We ran r2SCAN+rVV10 on one N2 molecule in GeSe<sub>2</sub> (amorphous) (at one cell's bottleneck, in a ring of 10 Ge and 10 Se atoms, centred 2.47 Å from the nearest atom of the undisturbed glass, closest contact N to Se 2.96 Å, at the transition state) (remark: a learned potential made the glass; the top is approximate, as no saddle converged) and found that its highest harmonic frequency of the guest (host atoms fixed) is 2470 cm-1, its 2nd highest harmonic frequency from the guest-only partial Hessian is 200 cm-1, its ω<sub>harm</sub> of the guest (3rd highest mode, fixed host) is 150 cm-1, its 4th highest harmonic frequency of the guest (host atoms fixed) is 110 cm-1 and its 5th highest harmonic frequency of the guest (host atoms fixed) is 90 cm-1.
When one N2 molecule in amorphous SnO2 (at one cell's bottleneck, in a ring of 5 Sn and 5 O atoms, centred 1.64 Å from the nearest atom of the undisturbed glass, closest contact N to O 2.26 Å, at the transition state) is calculated with r2SCAN+rVV10 (remark: a learned potential made the glass; bonds of the glass change; for the intact gas, which may also react with the glass), the highest harmonic frequency of the guest (host atoms fixed) is 2360 cm-1, the 2nd highest harmonic frequency from the guest-only partial Hessian is 360 cm-1, the ω<sub>harm</sub> of the guest (3rd highest mode, fixed host) is 300 cm-1, the 4th highest harmonic frequency of the guest (host atoms fixed) is 280 cm-1 and the 5th highest harmonic frequency of the guest (host atoms fixed) is 200 cm-1.